Simulation summary

Task: estimate the r²SCAN result for ordered Mg₀.₇₅Cd₀.₁₂₅Zn₀.₁₂₅S (space group #65).
Answer: hole effective mass (harmonic mean over directions) 0.480 mₑ